Within LC-ωPBE-D3(BJ)/SMD//B3LYP-D4, the aqueous reaction Si(CH3)2(OCH2CH3)(CH2OC(O)(C(CH3)(=CH2))) + H2O → Si(OH)(CH3)2(CH2OC(O)(C(CH3)(=CH2))) + CH3CH2OH (undissociated molecules at 1 mol/L in pure water, no explicit solvent) (remark: checked against only a few measurements) is found to have a Gibbs free energy of reaction at 25 °C of -10.0 kJ mol⁻¹.
Within scalar-relativistic PBE0, an isolated pair of neutral Ga and In atoms (lowest electronic state found, relative to the separate atoms) (remark: not checked against measurements) is found to have an interatomic potential energy U(r) at r = 2.2 Å of -0.469 eV and an interatomic potential energy U(r) at r = 2.4 Å of -1.052 eV.
Within r²SCAN+rVV10, a free-standing wurtzite (P6_3mc) AlN(0001) slab with 4 cation layers (2×2 supercell, 3 OH⁻ adsorbed on the positive surface and as many H⁺ on the negative surface per 33 Å² cell) (remark: not checked against measurements) is found to have an E_surf (mean of both faces, relative to the crystal and free H2O at 0 K) of -0.07 J/m^2 and an energy with respect to bulk wurtzite (P63mc) and gas-phase H2O at 0 K of -19.0 meV per cation.
Within r²SCAN + Boltzmann transport with a constant relaxation time, Bi4Ba3Li4 [Immm] (r2SCAN-relaxed structure, a < b < c) (remark: this method missed its lab check on Hall coefficients for a constant mean free path; without dispersion, so weakly bound layers or chains may lie too far apart; so anisotropic that a polycrystal's value can lie far from the mean) is found to have an ordinary low-field Hall coefficient R_H for B ∥ a at 295 K (negative for electrons) of 31.4 ×10⁻¹⁰ m³/C, an ordinary R_H at 295 K (H ∥ b, low-field limit, negative if electron-like) of 184 ×10⁻¹⁰ m³/C, an ordinary weak-field Hall coefficient at 295 K with the field along the c axis (negative for electron-like carriers) of 17.2 ×10⁻¹⁰ m³/C and an ordinary Hall coefficient R_0 in the weak-field limit at 295 K, averaged over directions (negative for electron-like carriers) of 77.6 ×10⁻¹⁰ m³/C.
One CO2 molecule in Si46N32C26H28 model of a-SiCN:H at 21 at% H (deepest energy well in a single cell, centered 2.38 Å from the closest atom of the undisturbed matrix, with a closest contact of 2.24 Å between O and H) was studied in rev-vdW-DF2 on r²SCAN+rVV10 geometries (remark: not checked against measurements; the glass is a bond-switching model; for the intact gas, which may also react with the glass), where its energy of solution from the gas phase (negative if energetically favourable) equals -0.35 eV.
interstitial N at the coherent interface of C54 TiSi2(001) with O-terminated α-quartz SiO2(0001) (area per solute 0.59 nm², commensurate at 1:1 surface cells, twist angle of 0.1°, in-plane strains of -2.9% and -3.4% in SiO2, lattice axes labelled a < b < c) was studied in DFT (PBEsol) (remark: the same calculation in r2SCAN missed its lab check; an idealized interface, with no sites tried inside the SiO2; the conductor would break within itself first; the fracture surfaces are metastable; the bare oxygen-rich face may have a lower form), where its effect of solute on work of separation, per solute atom, Rice-Wang (positive = cohesion-enhancing, negative = embrittling), TiSi2-side fracture surface carrying the solute equals -0.10 eV.
Within r²SCAN-D4//ωB97X-D3(BJ), gaseous Ir(SiH2Cl)Cl2 (remark: the singlet is spin-contaminated, so the true gap may be twice this; strong spin-orbit coupling is left out) is found to have an E(singlet) − E(triplet) of 22.6 kJ mol⁻¹.
Within ωB97M-V//ωB97X-D3(BJ), the unimolecular decomposition of NI3(g) to NI2(g) and I(g) (remark: not checked against measurements) is found to have a BDE at 0 K of 0.95 eV.
Within ωB97X-D3(BJ), a ligand-exchange intermediate for TaI5(g) + AlH3(g) → TaHI4(g) + AlH2I(g) (singlet, both breaking and forming bonds present) is found to have a S_rel (298 K, 1 bar, separated reactants as zero) of -150.0 J/(mol K), a Ta–Al bond length (additional bond between the reactants) of 3.13 Å, a Mayer bond order (MBO) of the additional Ta–Al bond linking the reactants of 0.23 and a q_Hirshfeld (first reactant fragment) of 0.12 e.
Within HSE06 hybrid DFT, Cl(Si) in diamond cubic Si [Fd-3m] (ground-state configuration in each charge state) (remark: the spin is unsure) is found to have a Fermi level above E_V at which the stable charge state changes between +2 and +1, for a hydrostatic volume change of -1.5% of 0.162 eV, a Fermi level above E_V at which the stable charge state changes between +2 and +1, for a hydrostatic volume change of +1.5% of 0.167 eV, an ε(+2/+1) − E_VBM for the lowest-energy orientation under [110] uniaxial stress at -1% strain of 0.069 eV and an ε(+2/+1) − E_VBM for the lowest-energy orientation under [110] uniaxial stress at +1% strain of 0.120 eV.
Within RPBE//rev-vdW-DF2, the surface reaction NBN_ads → BN_ads + N_ads on single-crystal Ru(0001) is found to have an activation energy from the adsorbed reactant of 1.20 eV.
Within rev-vdW-DF2, *SiHI → *SiI + *H on the Ni/Si-terminated NiSi(111) facet (remark: not checked against measurements) is found to have a reaction energy for separately adsorbed reactants and products of -0.84 eV.
The reaction Al(CH3)3(g) → Al(CH3)2* + CH3* (dissociative adsorption) at two neighbouring atoms of a step's edge (bare C and bare C) on otherwise H-covered 4H-SiC(0001) with bilayer steps (2.62 nm² cell) was studied in RPBE//r²SCAN+rVV10 (remark: not checked against measurements), where its energy of adsorption before reaction, with negative values for bound states equals 0.20 eV and its ΔE_rxn from the separated reactants to the product equals -1.95 eV.
Within transition-state theory on r²SCAN+rVV10, the reaction [C4H10N]H* + HfCp(NMe2)3 → [C4H10N]Hf(C5H5)(NMe2)2* + HNMe2 (HfCp(NMe2)3 = (cyclopentadienyl)tris(dimethylamido)hafnium) at a full inhibitor layer of butylamine (bound by BuNH2 → C4H11N*; 1.7 per nm²) on a-Si3N4 with 4.3 NH2/nm² and 4.3 NH/nm² (in-plane cell area 1.16 nm², pressure of the gas 10 Pa) (remark: not checked against measurements; a product has no bond to the surface, and might desorb; an unconfirmed saddle; its edge-sharing tetrahedra may be unusually reactive; one patch of a glass that a learned potential made; other bonds change too; the slab has a lower form; with estimated vibrations) is found to have a log10(net TOF / s⁻¹) at 150 °C, without competing reactions of -2.6, a log10(net TOF / s⁻¹) at 250 °C, without competing reactions of -2.8 and a log10(net TOF / s⁻¹) at 350 °C, without competing reactions of -2.9.
Within DFT-LDA, scandium-doped wurtzite AlN (8.33% of cation sites) ((0001) growth plane, +2% biaxial strain, one quasi-random Al44Sc4N48 simulation cell, free of domain walls) (remark: not checked against measurements) is found to have an elastic stiffness constant C11 of 339 GPa, an elastic stiffness constant C12 of 125 GPa, an elastic stiffness constant C13 of 120 GPa, an elastic stiffness constant C33 of 255 GPa and an elastic stiffness constant C44 of 120 GPa.
The Zr(Hf)–N(i) center in baddeleyite-type HfO2 (C1 geometry, q = +2) was studied in r2SCAN meta-GGA, where its mean separation of the defect's nitrogen atom from 2 neighbouring oxygen atoms equals 1.371 Å and its total magnetic moment (spin contribution) equals 1 μB.
Within transition-state theory on rev-vdW-DF2//r²SCAN+rVV10, the reaction BuSH → SBu* + H* (by S-H scission, opening one of the surface's Si-O bonds; BuSH = butanethiol) on (101)-oriented α-cristobalite SiO2 capped with 4.9 Cl atoms per nm² of surface (in-plane cell area 1.63 nm², pressure of the gas 10 Pa) (remark: this method missed its lab check on sticking probabilities; a lower path may exist; with estimated vibrations) is found to have a log10 of the surface reaction rate constant relative to the adsorbed state, k in s⁻¹, T = 250 °C of -7.3.
Within r2SCAN meta-GGA, the V(Ti)–H(i) center in rutile TiO2 (charge -3, atom: Ti with 6 O at 1.81 to 2.11 Å, 2.8 Å from the defect) is found to have a ground-state partial charge on titanium from Bader analysis of 2.31 e and a change in Ti Bader charge relative to the perfect crystal of -0.03 e.
Within r2SCAN meta-GGA, C on Al's site next to interstitial O in α-Al2O3 [R-3c] (charge +1, atom: O with 1 C at 1.41 Å and 1 O at 1.47 Å, part of the defect) is found to have a ground-state partial charge on oxygen from Bader analysis of -0.55 e and a change in O Bader charge relative to the perfect crystal of 1.12 e.
Within r²SCAN+rVV10, pyridine adsorbed on a-WO3 with 4.1 OH/nm² (W native oxide model) (1.46 nm² supercell) (remark: one patch of a glass that a learned potential made) is found to have an adsorption-induced change in cell dipole moment, positive with the positive end outward of 0.59 e Å, a zero-point energy correction to the adsorption energy of 0.07 eV and a ΔS_ads^harm at 250 °C, 1 bar of -175 J/(mol K).
Within PBEsol + Boltzmann transport with a constant relaxation time, Ti5Ge3 [P63/mcm] (r2SCAN structure) (remark: the same calculation in r2SCAN missed its lab check on Hall coefficients for a constant mean free path; a component's sign depends on the scattering that is assumed) is found to have an ordinary low-field Hall coefficient R_H for B ∥ a at 295 K (negative for electrons) of 0.512 ×10⁻¹⁰ m³/C, an ordinary weak-field Hall coefficient at 295 K with the field along the c axis (negative for electron-like carriers) of 10.0 ×10⁻¹⁰ m³/C and an ordinary Hall coefficient R_0 in the weak-field limit at 295 K, averaged over directions (negative for electron-like carriers) of 3.68 ×10⁻¹⁰ m³/C.
O adatom on Ir(211) precovered with 3.7 O atoms per nm² (surface cell area 1.09 nm²) was studied in rev-vdW-DF2 (remark: this method missed its lab check on clean surfaces), where its energy of formation from H2O(g) and H2(g) equals 0.84 eV and its shift in adsorption energy vs. the clean surface (positive if weaker) equals 1.04 eV.
Within RPBE//rev-vdW-DF2, the reaction Sc(cyclo[C(CH2)CHCHCHCH])(MeCp)2* → Sc(MeCp)2* + cyclo[C(CH2)CHCHCHCH]* on Al/Sc-terminated Al3Sc(111) (remark: this method puts whole depositions too far uphill; a bond is so stretched that an adsorbate may be little more than its pieces) is found to have a reaction energy for separately adsorbed reactants and products of -0.54 eV.
TiAl2 [Cmmm] (Ti-rich by 0.2 at.%, lattice parameter a smaller than b) was studied in r²SCAN + transition-state theory with r²SCAN vibrations (remark: this method missed its lab check on diffusion in compounds; uses lower magnetic states in which it wasn't relaxed; a lower path may exist), where its local Arrhenius slope −k_B ∂ln D/∂(1/T) at 300 °C for net-transport, non-tracer D of whole formula units along c equals 2.65 eV, its lg(D_∥c/(cm²/s)) for net, non-tracer transport of complete formula units, T = 100 °C equals -39.5, its lg(D_∥c/(cm²/s)) for net, non-tracer transport of complete formula units, T = 300 °C equals -27.0, its lg(D_∥c/(cm²/s)) for net, non-tracer transport of complete formula units, T = 400 °C equals -23.5, its D_0,c(formula unit), net transport, not tracer equals 0.0002 cm²/s and its pressure-derived activation volume V_a of the formula-unit mass-transport diffusivity (non-tracer), along [001] equals 0.87 atomic volumes.